Calculated properties

Calculations on lithium oxide (No. 147) with r²SCAN yield a D_calc of 2.14 g/cm^3, a signed distance to the hull of all other phases (positive above) of 122 meV/atom and a cohesive energy of 3.86 eV atom⁻¹. As measured, Li2O (Fm-3m) has a density of 2 g/cm³ (293 K) and a cohesive energy of 278.83 kcal/mol, or 4.0304 eV per atom (single crystal, atomization enthalpy at 298.15 K).